gaseous BCl3(PMe3)⁻, doublet, in loosely held pieces, anion of: trichloro(trimethylphosphine)boron
functional: ωB97X-D3(BJ)
remark: the ion is at best metastable
shortest B-Cl distance: 1.842 Å
B-P distance: 4.985 Å

gaseous BCl2(OSiH3)
functional: PBE0-D3(BJ)
shortest B-Cl distance (centre to ligand): 1.751 Å
longest B-Cl distance (centre to ligand): 1.765 Å
B-O distance (centre to ligand): 1.332 Å
intrinsic atomic orbital charge on the central B: 0.36 e
Bader charge on the central B: 2.20 e

gaseous BCl3(OH2)⁺, doublet, cation of: aquatrichloroboron
functional: ωB97X-D3(BJ)
shortest B-Cl distance (center to ligand): 1.738 Å
longest B-Cl distance (center to ligand): 1.855 Å
B-O distance: 1.545 Å
smallest Cl-B-Cl angle: 86 degrees
largest Cl-B-Cl angle: 121 degrees
smallest Cl-B-O angle: 108 degrees

gaseous BCl3(NH3)⁺, doublet, cation of: amminetrichloroboron
functional: ωB97X-D3(BJ)
shortest B-Cl distance (center to ligand): 1.746 Å
longest B-Cl distance (center to ligand): 1.871 Å
B-N distance: 1.585 Å
smallest Cl-B-Cl angle: 85 degrees
largest Cl-B-Cl angle: 119 degrees
smallest Cl-B-N angle: 110 degrees

gaseous BCl2(dmae), name: dichloro(2-dimethylaminoethoxy)borane
functional: ωB97X-D3(BJ)
shortest B-Cl distance (center to ligand): 1.823 Å
longest B-Cl distance (center to ligand): 1.868 Å
B-O distance: 1.415 Å
B-N distance: 1.664 Å
Cl-B-Cl angle: 111 degrees
smallest Cl-B-N angle: 107 degrees

gaseous BCl2(dmp)⁺, doublet, cation of: dichloro(3-dimethylaminopropyl)borane
functional: ωB97X-D3(BJ)
shortest B-Cl distance (center to ligand): 1.745 Å
longest B-Cl distance (center to ligand): 1.756 Å
B-C distance (center to ligand): 2.127 Å
B-N distance: 1.581 Å
smallest C-B-Cl angle: 100 degrees
largest C-B-Cl angle: 105 degrees

gaseous BCl3(py)⁺, doublet, cation of: trichloro(pyridine)boron
functional: ωB97X-D3(BJ)
shortest B-Cl distance (center to ligand): 1.755 Å
longest B-Cl distance (center to ligand): 1.889 Å
B-N distance: 1.558 Å
smallest Cl-B-Cl angle: 84 degrees
largest Cl-B-Cl angle: 115 degrees
smallest Cl-B-N angle: 111 degrees

gaseous BCl2(OH)⁺, doublet, cation of: dichloro(hydroxy)borane
functional: ωB97X-D3(BJ)
shortest B-Cl distance (center to ligand): 1.770 Å
longest B-Cl distance (center to ligand): 1.778 Å
B-O distance: 1.295 Å
Cl-B-Cl angle: 95 degrees
smallest Cl-B-O angle: 128 degrees
largest Cl-B-O angle: 137 degrees

gaseous BCl2(dmp), name: dichloro(3-dimethylaminopropyl)borane
functional: ωB97X-D3(BJ)
shortest B-Cl distance (center to ligand): 1.841 Å
longest B-Cl distance (center to ligand): 1.862 Å
B-C distance (center to ligand): 1.607 Å
B-N distance: 1.656 Å
smallest C-B-Cl angle: 112 degrees
largest C-B-Cl angle: 118 degrees

gaseous BCl3(OMe2)⁻, doublet, in loosely held pieces, anion of: trichloro(dimethyl ether)boron
functional: ωB97X-D3(BJ)
shortest B-Cl distance: 1.865 Å
B-O distance: 1.413 Å

gaseous BCl2(OH2)⁻, singlet, in loosely held pieces, anion of: aquadichloroboron
functional: ωB97X-D3(BJ)
shortest B-Cl distance: 1.863 Å
B-O distance: 3.080 Å